{"formula": "amorphous indium-gallium oxide (2:1 In:Ga)", "case": "O atom (bonded to 4 In; 2.58 Å from the defect) at an O vacancy holding one H (charge +1; as H on metal; the missing O was bonded to 3 In and 1 Ga; nearest metals In at 2.2 Å, In at 2.2 Å, In at 2.2 Å, Ga at 2.3 Å and Ga at 4.0 Å)", "xc": "HSE06 on r2SCAN geometries", "remark": "such values missed their lab check; a learned potential made the glass", "C_Q (e²qQ/h) of ¹⁷O [MHz]": 1.06}
{"formula": "amorphous indium-zinc oxide (1:2 In:Zn)", "case": "O atom (bonded to 1 In and 3 Zn; 2.89 Å from the defect) at an O vacancy (charge +2; the missing O was bonded to 1 In and 3 Zn; nearest metals Zn at 2.3 Å, In at 2.4 Å, Zn at 2.8 Å, Zn at 2.9 Å and Zn at 3.0 Å)", "xc": "r2SCAN", "remark": "such values missed their lab check; a learned potential made the glass", "C_Q (e²qQ/h) of ¹⁷O [MHz]": 0.84, "EFG asymmetry parameter η": 0.63}
{"formula": "amorphous gallium-zinc oxide (1:5 Ga:Zn)", "case": "O atom (bonded to 3 Zn at 1.87 to 1.90 Å), defect-free, quenched sample 3", "xc": "LAK on r2SCAN geometries", "remark": "such values missed their lab check; a learned potential made the glass", "C_Q (e²qQ/h) of ¹⁷O [MHz]": 2.43}
{"formula": "amorphous In-Ga oxide (In:Ga = 1:2)", "case": "O atom (bonded to 2 In and 2 Ga; 3.04 Å from the defect) at an O vacancy (charge 0; the missing O was bonded to 1 In and 2 Ga; nearest metals Ga at 1.5 Å, In at 1.5 Å, Ga at 2.5 Å, Ga at 3.3 Å and In at 3.4 Å)", "xc": "HSE06 on r2SCAN geometries", "remark": "such values missed their lab check; a learned potential made the glass", "C_Q (e²qQ/h) of ¹⁷O [MHz]": -1.45}